transition-state theory on r²SCAN+rVV10 run on clean (100)-oriented TiN surface, reaction ZrCl4 → ZrCl3* + Cl*, surface cell area 1.16 nm², p = 10 Pa (remark: this method missed its lab check on sticking probabilities; the product can fall back, so it assumes a further step that takes 1 s) finished: common logarithm of the net per-site reaction rate in s⁻¹ at 150 °C, competition from other reactions ignored = -15.7, common logarithm of the net per-site reaction rate in s⁻¹ at 250 °C, competition from other reactions ignored = -12.5, common logarithm of the net per-site reaction rate in s⁻¹ at 350 °C, competition from other reactions ignored = -10.3, common logarithm of the net per-site reaction rate in s⁻¹ at 450 °C, competition from other reactions ignored = -8.7
transition-state theory on rev-vdW-DF2//r²SCAN+rVV10 run on bare Ru(0001), reaction Hf(NMe2)4 → C8H23HfN4* + H* (by C-H scission; Hf(NMe2)4 = tetrakis(dimethylamido)hafnium) at a full inhibitor layer of ethanethiol (bound by EtSH → C2H5S* + ½ H2; 6.3 per nm²), 1.57 nm² cell, gas at 10 Pa (remark: not checked against measurements; a product has no bond to the surface, and might desorb; assumes that the H is carried off; with estimated vibrations) finished: common logarithm of the net per-site reaction rate in s⁻¹ at 150 °C, competition from other reactions ignored = -33.3, common logarithm of the net per-site reaction rate in s⁻¹ at 250 °C, competition from other reactions ignored = -28.2, common logarithm of the net per-site reaction rate in s⁻¹ at 350 °C, competition from other reactions ignored = -24.7
transition-state theory on rev-vdW-DF2//r²SCAN+rVV10 run on Si(100)-(2×1):H with one H per dimer atom, reaction Si-H* + MoO2Cl2 → Si-MoO2Cl* + HCl at a full inhibitor layer of butylphosphonic acid (bound by BuPO3H2 + H* → PC4H10O3* + H2; 5.1 per nm²), less one molecule per cell,, surface cell area 1.18 nm², p = 10 Pa (remark: not checked against measurements; a higher saddle may lie on the way; from a constrained structure, not a true saddle; the separated products may be too high; the true top may be higher; with estimated vibrations) finished: common logarithm of the net per-site reaction rate in s⁻¹ at 250 °C, competition from other reactions ignored = -21.2, common logarithm of the net per-site reaction rate in s⁻¹ at 400 °C, competition from other reactions ignored = -16.3, common logarithm of the net per-site reaction rate in s⁻¹ at 550 °C, competition from other reactions ignored = -13.2
transition-state theory on optB88-vdW//r²SCAN+rVV10 run on a-SiO2 (4.1 OH/nm²), reaction O-H* + Mo(PhEt)2 → O-Mo(PhEt)(PhEt·H)* (Mo(PhEt)2 = bis(ethylbenzene)molybdenum) at a full inhibitor layer of acetic acid (bound by AcOH + OH* → C2H3O2* + H2O; 3.4 per nm²), less one molecule per cell,, surface cell area 1.45 nm², p = 10 Pa (remark: not checked against measurements; a structure isn't fully relaxed; an unconfirmed saddle; one patch of a glass that a learned potential made; the product can fall back, so it assumes a further step that takes 1 s; the slab has a lower form; with estimated vibrations) finished: common logarithm of the net per-site reaction rate in s⁻¹ at 150 °C, competition from other reactions ignored = -19.4, common logarithm of the net per-site reaction rate in s⁻¹ at 250 °C, competition from other reactions ignored = -18.7, common logarithm of the net per-site reaction rate in s⁻¹ at 350 °C, competition from other reactions ignored = -18.2